DFT results

Sn-alloyed polar Pca2₁ HfO$_{2}$ with Sn on 6.25% of cation sites, stress-free, one SQS (Hf$_{30}$Sn$_{2}$O$_{64}$), homogeneous switching, polar layers become spacers and spacers become polar
functional: r2SCAN meta-GGA
remark: not checked against measurements
switching barrier: 43.7 meV per formula unit
energy of the reversed state relative to the start, with the dopants left in place: 0.0 meV per formula unit
spontaneous polarization (half the charge switched along c): 50.1 μC/cm²

polar orthorhombic HfO$_{2}$ (space group 29) with cation-site Ba at 3.12% and compensating O vacancies on 1.56% of the O sublattice, no applied stress, one quasirandom Hf$_{31}$BaO$_{63}$ supercell, single-domain homogeneous reversal, Pbcm-mediated, O crossing from one side of the cation planes to the other
functional: r2SCAN meta-GGA
remark: not checked against measurements
switching barrier: 169.7 meV per formula unit
energy of the reversed state relative to the start, with the dopants left in place: -0.1 meV per formula unit
spontaneous polarization (half the charge switched along c): 66.3 μC/cm²